LaRhGa3 [I4mm], neutral Ga vacancy by DFT (r2SCAN) → total magnetic moment difference (cell with one vacancy minus perfect cell) 0.00 μ_B
Tl6Si2O7 [P-3, no. 147], neutral O monovacancy by r2SCAN+rVV10 → total magnetic moment difference (cell with one vacancy minus perfect cell) 0.00 μ_B
GeSiTe3 [P-31m, no. 162], neutral Te monovacancy by r2SCAN+rVV10 → total magnetic moment difference (cell with one vacancy minus perfect cell) 0.00 μ_B
intermetallic Zr4Ni3Ir [Pmm2, no. 25], neutral Ni monovacancy by DFT-LDA → total magnetic moment difference (cell with one vacancy minus perfect cell) 0.00 μ_B
barium zirconium oxide (Ba4Zr3O10) [I4/mmm, no. 139], neutral Zr monovacancy by DFT (r2SCAN) → total magnetic moment difference (cell with one vacancy minus perfect cell) 0.00 μ_B
barium tin oxide (Ba4Sn4O11) [Amm2, no. 38], neutral O monovacancy by DFT (r2SCAN) → total magnetic moment difference (cell with one vacancy minus perfect cell) 0.00 μ_B
barium cadmium antimonide (Ba2CdSb2) [Cmc2_1, no. 36], neutral Cd monovacancy by r2SCAN+rVV10 → total magnetic moment difference (cell with one vacancy minus perfect cell) 0.00 μ_B
zirconium copper nitride (Zr4CuN2) [Cmcm, no. 63], neutral N monovacancy by DFT (r2SCAN) → total magnetic moment difference (cell with one vacancy minus perfect cell) 0.00 μ_B
Zr2MnFe3 [R-3m], neutral Mn vacancy by DFT (r2SCAN) → total magnetic moment difference (cell with one vacancy minus perfect cell) -2.43 μ_B
magnesium indium nitride (MgIn2N2) [R-3m, no. 166], neutral N monovacancy by r2SCAN+rVV10 → total magnetic moment difference (cell with one vacancy minus perfect cell) 0.00 μ_B
thallium mercury selenide (TlHg3Se2) [C2/m, no. 12], neutral Se monovacancy by r2SCAN+rVV10 → total magnetic moment difference (cell with one vacancy minus perfect cell) 0.00 μ_B
In3SeS3 [I-43m], neutral In vacancy by DFT (r2SCAN) → total magnetic moment difference (cell with one vacancy minus perfect cell) 0.00 μ_B